Formula	Space group	System	Functional	Remark	Result
zinc-blende MgSe	F-43m	+1.6% biaxial strain in the (001) plane, other dimensions held	SOGGA11	doubtful: the cells may be in different spin or electronic states, so their differences needn't come from the stated change	E_strain -6.711 meV per atom; average in-plane stress (σ_xx + σ_yy)/2 (tensile > 0) 0.514 GPa
BIn4Sb5	Imm2, #44	-	HSE03	-	calculated E_gap 0.0 eV
Mg2NbO6Sc	R3, #146	-	WC	-	calculated smallest direct gap 3.823 eV
CuSSeY	P3m1, #156	-	DFT-PBEsol	-	formation energy from the elements -1.3 eV/atom